Computed values

DD-RSH-CAM with spin-orbit coupling gives NaSbTe₂ [Fd3̄m, no. 227] a calculated lowest direct band-to-band transition energy minus band gap in DD-RSH-CAM of 0.15 eV.
r2SCAN predicts that Co₁₇Y₂ [P6₃/mmc, no. 194] has a heat of formation of -0.07 eV atom⁻¹.
r²SCAN+rVV10 predicts that hexachlorobenzene (C₆Cl₆) has a shear modulus of 7 GPa and a modulus of elasticity of 17 GPa.
r2SCAN gives Ag₂O₁₀UW₂ [Pnma, no. 62] a shear modulus of 33 GPa and a modulus of elasticity of 89 GPa.
r2SCAN gives Y5Se6S2 [P4332] a theoretical density of 4.29 g/cm3, an energy relative to competing phases of 107 meV per atom, a cohesive energy per atom of 5.27 eV atom⁻¹ and a total density of states (TDOS) at EF of 0.54 per eV per atom.
r2SCAN gives CaS₁₀Sc₈Si [P1, no. 1] a theoretical density of 3.06 g/cm3, an energy relative to competing phases of 41 meV per atom, a cohesive energy per atom of 5.50 eV atom⁻¹ and a total density of states (TDOS) at EF of 0.24 per eV per atom.
HSE06+D3 gives AgI [P4/nmm, no. 129] a magnetic moment of 0.00 μB/atom.
r2SCAN predicts that Bi₃KO₅ [Pc, no. 7] has a magnetic moment of 0.00 μB/atom.